Computed values

Compound  Space group  Functional  DOS within ~0.2 eV of E_F [states/eV per atom]
MgLaNi2Si2  P-3m1  WC  0.635